tetragonal SnRuSbO6 [P42nm, #102], 99Ru nuclear gamma resonance (NGR) spectrum by r2SCAN => isomer shift at Ru nuclei with respect to a metallic Ru absorber -0.58 mm/s, e²qQ for Ru -1.27 mm/s, electric field gradient V_zz at Ru -16.5 ×10²¹ V/m², EFG asymmetry parameter η at the Ru site 0.41
tetragonal YCoRuP2 [I-4m2, #119], 99Ru nuclear gamma resonance (NGR) spectrum by r2SCAN => isomer shift at Ru nuclei with respect to a metallic Ru absorber -0.36 mm/s, e²qQ for Ru -0.06 mm/s, electric field gradient V_zz at Ru -0.82 ×10²¹ V/m², EFG asymmetry parameter η at the Ru site 0.00
monoclinic Ag3Cd2RuO6 [C2/m, #12], 99Ru nuclear gamma resonance (NGR) spectrum by r2SCAN => isomer shift at Ru nuclei with respect to a metallic Ru absorber 0.04 mm/s, e²qQ for Ru 0.21 mm/s, electric field gradient V_zz at Ru 2.76 ×10²¹ V/m², EFG asymmetry parameter η at the Ru site 0.01
tetragonal Ta2RuB2 [P4/mnc, #128], 99Ru nuclear gamma resonance (NGR) spectrum by r2SCAN => isomer shift at Ru nuclei with respect to a metallic Ru absorber -0.06 mm/s, e²qQ for Ru -0.37 mm/s, electric field gradient V_zz at Ru -4.72 ×10²¹ V/m², EFG asymmetry parameter η at the Ru site 0.00
tetragonal Zr2RuGa8 [P4/mmm, #123], 99Ru nuclear gamma resonance (NGR) spectrum by r2SCAN => isomer shift at Ru nuclei with respect to a metallic Ru absorber -0.38 mm/s, e²qQ for Ru 0.14 mm/s, electric field gradient V_zz at Ru 1.85 ×10²¹ V/m², EFG asymmetry parameter η at the Ru site 0.00
cubic VMnCoRu [F-43m, #216], 99Ru nuclear gamma resonance (NGR) spectrum by r2SCAN => isomer shift at Ru nuclei with respect to a metallic Ru absorber 0.09 mm/s, e²qQ for Ru 0.00 mm/s
rhombohedral Ca2RuAl3 [R-3m, #166], 99Ru nuclear gamma resonance (NGR) spectrum by r2SCAN => isomer shift at Ru nuclei with respect to a metallic Ru absorber -0.37 mm/s, e²qQ for Ru 0.04 mm/s, electric field gradient V_zz at Ru 0.47 ×10²¹ V/m², EFG asymmetry parameter η at the Ru site 0.00
monoclinic LiAg3Ru2O6 [C2/m, #12], 99Ru nuclear gamma resonance (NGR) spectrum by r2SCAN => isomer shift at Ru nuclei with respect to a metallic Ru absorber -0.26 mm/s, e²qQ for Ru -1.03 mm/s, electric field gradient V_zz at Ru -13.3 ×10²¹ V/m², EFG asymmetry parameter η at the Ru site 0.03
orthorhombic LiSnRuO4 [Imma, #74], 99Ru nuclear gamma resonance (NGR) spectrum by r2SCAN => isomer shift at Ru nuclei with respect to a metallic Ru absorber -0.58 mm/s, e²qQ for Ru -1.05 mm/s, electric field gradient V_zz at Ru -13.5 ×10²¹ V/m², EFG asymmetry parameter η at the Ru site 0.97
tetragonal Mn2RuRh [P4/mmm, #123], 99Ru nuclear gamma resonance (NGR) spectrum by r2SCAN => isomer shift at Ru nuclei with respect to a metallic Ru absorber -0.12 mm/s, e²qQ for Ru 0.02 mm/s, electric field gradient V_zz at Ru 0.24 ×10²¹ V/m², EFG asymmetry parameter η at the Ru site 0.00
monoclinic Ca4RuIn [C2/c, #15], 99Ru nuclear gamma resonance (NGR) spectrum by r2SCAN => isomer shift at Ru nuclei with respect to a metallic Ru absorber 0.07 mm/s, e²qQ for Ru 0.21 mm/s, electric field gradient V_zz at Ru 2.70 ×10²¹ V/m², EFG asymmetry parameter η at the Ru site 0.82
tetragonal Mg2Ru2Ga [P4/mbm, #127], 99Ru nuclear gamma resonance (NGR) spectrum by r2SCAN => isomer shift at Ru nuclei with respect to a metallic Ru absorber -0.25 mm/s, e²qQ for Ru -0.58 mm/s, electric field gradient V_zz at Ru -7.52 ×10²¹ V/m², EFG asymmetry parameter η at the Ru site 0.67
monoclinic Ca2RuSbO6 [P21/c, #14], 99Ru nuclear gamma resonance (NGR) spectrum by r2SCAN => isomer shift at Ru nuclei with respect to a metallic Ru absorber -0.66 mm/s, e²qQ for Ru -1.32 mm/s, electric field gradient V_zz at Ru -17.1 ×10²¹ V/m², EFG asymmetry parameter η at the Ru site 0.55
tetragonal RuIn2 [P4/mmm, #123], 99Ru nuclear gamma resonance (NGR) spectrum by r2SCAN => isomer shift at Ru nuclei with respect to a metallic Ru absorber -0.65 mm/s, e²qQ for Ru -0.40 mm/s, electric field gradient V_zz at Ru -5.21 ×10²¹ V/m², EFG asymmetry parameter η at the Ru site 0.00
tetragonal Y5Ru2Sb [I4/mcm, #140], 99Ru nuclear gamma resonance (NGR) spectrum by r2SCAN => isomer shift at Ru nuclei with respect to a metallic Ru absorber 0.18 mm/s, e²qQ for Ru -0.50 mm/s, electric field gradient V_zz at Ru -6.40 ×10²¹ V/m², EFG asymmetry parameter η at the Ru site 0.62
tetragonal RuRh5Pt2 [I4/mmm, #139], 99Ru nuclear gamma resonance (NGR) spectrum by r2SCAN => isomer shift at Ru nuclei with respect to a metallic Ru absorber -0.05 mm/s, e²qQ for Ru -0.10 mm/s, electric field gradient V_zz at Ru -1.24 ×10²¹ V/m², EFG asymmetry parameter η at the Ru site 0.00